amorphous InGaZnO$_4$ quenched at 3 K/ps, In atom (bonded to 6 O; 3.48 Å from the defect) at an O vacancy (charge 0; the missing O was bonded to 1 Ga and 2 Zn; nearest metals Zn at 1.5 Å, Ga at 1.7 Å, Zn at 1.9 Å, Zn at 3.2 Å and Zn at 3.5 Å) by DFT-r2SCAN (remark: not checked against measurements; a learned potential made the glass; with the core hole its sign may differ) => initial-state In 1s binding-energy shift (relative to its element's mean in the defect-free film) -0.20 eV, initial-state In 1s binding-energy shift (relative to the same atom without the defect) -0.01 eV
amorphous In2O3, In atom (bonded to 6 O; 3.85 Å from the defect) at an O vacancy holding two H (charge 0; as two H on metals; the missing O was bonded to 4 In; nearest metals In at 2.0 Å, In at 2.1 Å, In at 2.9 Å, In at 3.2 Å and In at 3.6 Å) by DFT-r2SCAN (remark: not checked against measurements; a learned potential made the glass; the structure isn't a minimum in HSE06; with the core hole its sign may differ) => initial-state In 1s binding-energy shift (relative to its element's mean in the defect-free film) -0.38 eV, initial-state In 1s binding-energy shift (relative to the same atom without the defect) -0.04 eV